Crystal & Symmetry & Case & Theory & Result \\
\hline
Sr₄LaTe₅ & I4/mmm & - & r2SCAN+rVV10 & minimum plasma energy over polarizations 0.70 eV; ratio of the second-largest to the largest principal plasma energy 1; flat-surface absorptance averaged over the solar spectrum 78 %; luminous transmittance in daylight (200 nm film) 45 %; plasmonic figure of merit −ε′/ε″ at 555 nm 0.00; reflectance at 555 nm 17 % \\
ZrNbC₂ & R-3m & wavelength: 633, thickness: 10 & PBEsol & minimum plasma energy over polarizations 5.42 eV; ratio of the second-largest to the largest principal plasma energy 0.93; reflectance at 633 nm 30 %; plasmonic figure of merit −ε′/ε″ at 633 nm 0.00; lightness L* 66; a* -3 \\
Pd₈AuTe₂ & Pnma & wavelength: 633, thickness: 10 & r²SCAN & minimum plasma energy over polarizations 2.45 eV; ratio of the second-largest to the largest principal plasma energy 0.93; reflectance at 633 nm 62 %; plasmonic figure of merit −ε′/ε″ at 633 nm 0.34; lightness L* 82; a* 0.00 \\
K₃Tl₄Te₄ & Immm & wavelength: 555, thickness: 200 & PBEsol & minimum plasma energy over polarizations 1.82 eV; ratio of the second-largest to the largest principal plasma energy 0.98; reflectance at 555 nm 35 %; plasmonic figure of merit −ε′/ε″ at 555 nm 0.00; lightness L* 66; a* -2 \\
Ba4HgO & Cmcm & - & r²SCAN & minimum plasma energy over polarizations 1.51 eV; ratio of the second-largest to the largest principal plasma energy 0.90; flat-surface absorptance averaged over the solar spectrum 49 %; luminous transmittance in daylight (10 nm film) 60 %; plasmonic figure of merit −ε′/ε″ at 633 nm 0.55; reflectance at 633 nm 51 % \\
YAu₂Si₂ & I4/mmm & wavelength: 633, thickness: 10 & PBEsol & minimum plasma energy over polarizations 4.98 eV; ratio of the second-largest to the largest principal plasma energy 1; reflectance at 633 nm 51 %; plasmonic figure of merit −ε′/ε″ at 633 nm 0.00; lightness L* 77; a* 0.00 \\
MgAl5O8 & F-43m & - & r²SCAN & minimum plasma energy over polarizations 2.74 eV; ratio of the second-largest to the largest principal plasma energy 1; flat-surface absorptance averaged over the solar spectrum 70 %; luminous transmittance in daylight (10 nm film) 95 %; plasmonic figure of merit −ε′/ε″ at 633 nm 0.00; reflectance at 633 nm 14 % \\
KBa₂Nb₃O₉ & P-3m1 & - & r²SCAN & minimum plasma energy over polarizations 3.73 eV; ratio of the second-largest to the largest principal plasma energy 1; flat-surface absorptance averaged over the solar spectrum 46 %; luminous transmittance in daylight (10 nm film) 98 %; plasmonic figure of merit −ε′/ε″ at 633 nm 0.00; reflectance at 633 nm 19 % \\
VO₂(M) & - & - & r²SCAN & minimum plasma energy over polarizations 1.65 eV; ratio of the second-largest to the largest principal plasma energy 0.94; flat-surface absorptance averaged over the solar spectrum 63 %; luminous transmittance in daylight (10 nm film) 84 %; plasmonic figure of merit −ε′/ε″ at 633 nm 0.00; reflectance at 633 nm 7 % \\
HfNbC₂ & R-3m & wavelength: 633, thickness: 10 & r²SCAN & minimum plasma energy over polarizations 5.78 eV; ratio of the second-largest to the largest principal plasma energy 0.97; reflectance at 633 nm 28 %; plasmonic figure of merit −ε′/ε″ at 633 nm 0.00; lightness L* 61; a* 3 \\
MgHf₂N₃ & Pnma & - & r²SCAN & minimum plasma energy over polarizations 4.27 eV; ratio of the second-largest to the largest principal plasma energy 0.74; flat-surface absorptance averaged over the solar spectrum 45 %; luminous transmittance in daylight (10 nm film) 83 %; plasmonic figure of merit −ε′/ε″ at 633 nm 0.89; reflectance at 633 nm 50 % \\
LiY3Te4 & R-3m & - & r2SCAN+rVV10 & minimum plasma energy over polarizations 1.51 eV; ratio of the second-largest to the largest principal plasma energy 1; flat-surface absorptance averaged over the solar spectrum 59 %; luminous transmittance in daylight (10 nm film) 75 %; plasmonic figure of merit −ε′/ε″ at 633 nm 0.00; reflectance at 633 nm 13 % \\